First-principles data

1. gas-phase dissociative electron attachment e⁻ + AlMeBr → AlBr⁻ + CH3: ωB97M-V//ωB97X-D3(BJ) (remark: not checked against measurements) thermochemical threshold energy at 0 K 1.21 eV
2. Rh(110) slab with a single Mg-for-Rh substitution at 1.2 Å depth: r2SCAN+rVV10 on rescaled rev-vdW-DF2 geometries (remark: the same calculation in rev-vdW-DF2 missed its lab check on pure metals) substitution energy (Mg taken from solid Mg, Rh returned to solid Rh) -1.07 eV, segregation energy (from the like site 5.2 Å deep, negative if this site is favored) -0.24 eV
3. a-HfO2 (6.7 OH/nm²), reaction O-H* + MoCl5 → O-MoCl4* + HCl at a full inhibitor layer of 3-hexyne (bound by hexyne + H* → C6H11*; 2.5 per nm²), less one molecule per cell,, 1.19 nm² of surface per supercell: rev-vdW-DF2//r2SCAN+rVV10 (remark: not checked against measurements; from a constrained structure, not a true saddle; one patch of a glass that a learned potential made; the true top may be higher) transition-state energy (relative to the separated reactants) -1.20 eV, activation barrier (from the adsorbed state) -0.08 eV, shift of the transition-state energy by the inhibitor (inhibited less uninhibited surface, each at its best site) 0.43 eV
4. tetragonal (P42/nmc) Hf0.5Zr0.5O2 with Ga on 3.12% of the cation sites, Sc on 3.12% of the cation sites and compensating vacancies on 1.56% of the O sites, stress-free, one quasi-random Hf15Zr15GaScO63 cell: PBEsol (remark: not checked against measurements) shortest edge of the pseudocubic cell 5.055 Å, middle edge of the pseudocubic cell 5.067 Å, longest edge of the pseudocubic cell 5.159 Å
5. a-SiO2 (4.1 OH/nm²), reaction [C2H3O2]* + Ta(NMe2)5 → NMe2* + [C2H3O2]Ta(NMe2)4 (Ta(NMe2)5 = pentakis(dimethylamido)tantalum) at a full inhibitor layer of acetic acid (bound by AcOH + OH* → C2H3O2* + H2O; 3.4 per nm²), 1.45 nm² of surface per supercell: r2SCAN+rVV10 (remark: not checked against measurements; from a constrained structure, not a true saddle; one patch of a glass that a learned potential made; the slab has a lower form) transition-state energy (relative to the separated reactants) 1.29 eV, activation barrier (from the adsorbed state) 2.08 eV
6. tricarbonyl(2,3-dimethylbutadiene)ruthenium adsorbed on bare Mo(110), molecular adsorption, coverage 0.89 nm⁻²: vdW-DF2 (remark: the same calculation in r2SCAN+rVV10 missed its lab check; at best metastable, as a reacted form is lower in r2SCAN+rVV10) adsorption energy (negative if bound) -2.61 eV
7. a-InGaZnO4 (low density, 5.53 g/cc), O atom (bonded to 1 In, 1 Ga and 1 Zn; to 1 In, 1 Ga and 2 Zn without the defect; 2.65 Å from the defect) at interstitial H (charge +1; as a hydroxyl; nearest metals Zn at 2.5 Å, In at 2.6 Å, Zn at 2.6 Å, Ga at 2.7 Å and Zn at 2.9 Å): LAK on r2SCAN geometries (remark: such values missed their lab check; a learned potential made the glass; the structure isn't a minimum in HSE06; includes a lasting rearrangement of the glass) quadrupole coupling C_Q of ¹⁷O 4.91 MHz
8. CNH(a) → NH(a) + C(a) on the ruthenium (10-15) surface: r2SCAN+rVV10//rev-vdW-DF2 (remark: not checked against measurements) reaction energy (each species adsorbed separately) -0.03 eV
9. bare TiN(100), reaction Mo(PhEt)2 → Mo(PhEt)* + PhEt* (Mo(PhEt)2 = bis(ethylbenzene)molybdenum) at a full inhibitor layer of trimethoxy(propyl)silane (bound by Si(nPr)(OMe)3 → SiC5H13O2* + CH3O*; 1.7 per nm²), 1.78 nm² cell: r2SCAN+rVV10 (remark: not checked against measurements; from a constrained structure, not a true saddle) transition-state energy (relative to the separated reactants) 4.16 eV, activation barrier (from the adsorbed state) 4.80 eV, shift of the transition-state energy by the inhibitor (inhibited less uninhibited surface, each at its best site) 4.19 eV
10. Br in place of one Si atom 1.4 Å below the Si-terminated NiSi2(111) surface, Br relaxes off the site: rev-vdW-DF2 (remark: metastable, as the impurity lies over 1 eV lower away from the site) height of Br above the clean surface's top atoms 0.17 Å, displacement of Br from the lattice site 1.61 Å, distance from Br to the nearest Ni 2.41 Å, distance from Br to the nearest Si 2.61 Å, Bader charge of Br -0.40 e, largest displacement of a host atom 0.59 Å
11. amorphous In2O3, In atom (with a share of the trapped electrons; neighbours O at 2.01, 2.15 and 2.17 Å; nearest metal In at 2.73 Å; 5.79 Å from the defect) at interstitial H (charge -1; as a hydroxyl; nearest metals In at 2.6 Å, In at 2.7 Å, In at 2.8 Å, In at 2.9 Å and In at 3.0 Å): r2SCAN (remark: such values missed their lab check, which had only other elements; a learned potential made the glass; metals trap two of the electrons, and in HSE06 such forms are almost never as stable as charge +1; includes a lasting rearrangement of the glass; the sign means little, as η is near 1) quadrupole coupling C_Q of ¹¹⁵In 342 MHz, field-gradient asymmetry η 0.98
12. otherwise H-covered Si(110), reaction AsCl3(g) → AsCl2* + Cl* (dissociative adsorption) at two bonded surface atoms (bare Si and bare Si), 1.25 nm² cell: r2SCAN+rVV10 zero-point correction to the adsorption energy before reaction 0.01 eV, zero-point correction to the reaction energy (from the separated reactants to the product) 0.05 eV
13. a-Al2O3 (7.2 OH/nm²), reaction [C3H7O]* + MoCl5 → Cl* + [C3H7O]MoCl4 at a full inhibitor layer of isopropanol (bound by iPrOH + OH* → C3H7O* + H2O; 3.6 per nm²), less one molecule per cell,, cell footprint 1.11 nm², gas pressure set to 10 Pa: transition-state theory on optB88-vdW//r2SCAN+rVV10 (remark: not checked against measurements; an unconfirmed saddle; one patch of a glass that a learned potential made; the slab has a lower form; with estimated vibrations) log10 of the net rate per site in s⁻¹, ignoring competing reactions (250 °C) 4.1, log10 of the net rate per site in s⁻¹, ignoring competing reactions (400 °C) 3.6, log10 of the net rate per site in s⁻¹, ignoring competing reactions (550 °C) 2.7
14. wurtzite GaN [P63mc], As on N's site next to interstitial H, charge -1: r2SCAN Bader charge of Ga (one atom 4.4 Å from the defect's centre) 1.61 e
15. Ga2O3 [C2/m], β-Ga₂O₃-type cell with a longest and b shortest, β = 104°, strain applied only perpendicular to the (100) planes, transverse dimensions held constant: r2SCAN (remark: past the first instability in r2SCAN) in-plane normal stress (along [010], at the highest stress, positive in tension) 9.57 GPa, in-plane normal stress (perpendicular to [010] in the plane, at the highest stress, positive in tension) 9.13 GPa, shortest Ga-O distance (among the unstrained crystal's neighbours, at the highest stress) 1.86 Å, longest Ga-O distance (among the unstrained crystal's neighbours, at the highest stress) 2.28 Å
16. (0001) surface of β-Si3N4 with NH2 and NH coverages of 6.0 and 6.0 nm⁻², Cl atom (in AlClH2N; bonded to Al; accepting an H bond from N) of the adsorbed product of the step N-AlMeCl* + NH3 → N-AlCl(NH2)* + CH4 (earlier: AlMe2Cl monomer binds at N-H and loses Me as CH4), adsorbate coverage of 0.67 per nm²: PBEsol ΔSCF on r2SCAN+rVV10 geometries (remark: its lab check passed, but had no case like this; the product may have lower forms) core-level Cl 2p3/2 binding energy (from the vacuum level of the adsorbate-free surface, calibrated to one measured line) 202.58 eV
17. dissociative electron ionisation of an isolated SbO2Br molecule giving neutral SbOBr, O⁺ and 2 outgoing electrons: CCSD(T)//ωB97X-D3(BJ) (remark: not checked against measurements) thermochemical threshold energy at 0 K 15.84 eV
18. gas-phase silylation Ti(N(CH3)2)3Cp + SiH4 → Ti(N(CH3)2)2(SiH3)Cp + HN(CH3)2: ωB97X-D3(BJ) activation entropy at 298 K and 1 bar (from separated reactants, singlet path) -150.9 J/(mol K), zero-point contribution to the activation enthalpy (from separated reactants, singlet path) 2.4 kJ/mol
19. surface reaction RuHCl3* + H* → RuCl3* + H2* on the Al-terminated RuAl(100) surface: RPBE//rev-vdW-DF2 (remark: a stray imaginary mode, so a lower structure may lie near; a lower minimum lies just before the saddle; no saddle was found on the path) energy of the proposed path's top above the separately adsorbed reactants 1.00 eV
20. a-InGaZnO (In:Ga:Zn = 1:1:2), Zn atom (bonded to 4 O at 1.94 to 2.03 Å), defect-free, melt-quenched sample 5: LAK on r2SCAN geometries (remark: such values missed their lab check; a learned potential made the glass) quadrupole coupling C_Q of ⁶⁷Zn -20.6 MHz
21. SiCl4(ads) → SiCl3(ads) + Cl(ads) on Si-terminated tetragonal MoSi2(112): harmonic transition-state theory on r2SCAN+rVV10//rev-vdW-DF2 (remark: the same calculation in rev-vdW-DF2 missed its lab check on barriers) log10 of the forward rate constant in s⁻¹ (200 °C) 2.5, log10 of the forward rate constant in s⁻¹ (300 °C) 4.3, log10 of the forward rate constant in s⁻¹ (400 °C) 5.5, log10 of the backward rate constant in s⁻¹ (300 °C, per site at unit coverages) -9.3, log10 of the reaction probability per collision from the gas (300 °C) -8.1
22. CCCCC dissociation into CCC and C2 on the Si-terminated (011) surface of PtSi (lattice axes b < a < c): harmonic transition-state theory on optB88-vdW//rev-vdW-DF2 (remark: the same calculation in rev-vdW-DF2 missed its lab check on barriers; the surface itself rearranges; a much lower path may exist) log10 of the backward rate constant in s⁻¹ (300 °C, per site at unit coverages) 2.3
23. interstitial O in amorphous In-Ga-Zn-O with an In:Ga:Zn atomic ratio of 1:3:6, site relaxing to a peroxide at q = 0, d(O–Zn) = 1.96, 1.98 Å on the first O and 2.01, 2.07 Å on the second, EF = E_CBM, μ_O = ½E(O2): DD-PBE0 (remark: a learned potential made the glass; not checked against measurements, and a related check on crystals missed; a single hole may be bound too weakly; one site in one model) formation energy (charge -1) -0.46 eV
24. Ru_Ni in a-Ni55W45, site average: RPBE on r2SCAN geometries (remark: not checked against measurements; a learned potential made the glass; only 2 sites gave a value; sites were chosen for an easy hop of the host's atom) barrier to hop into a neighbouring Ni vacancy 0.19 eV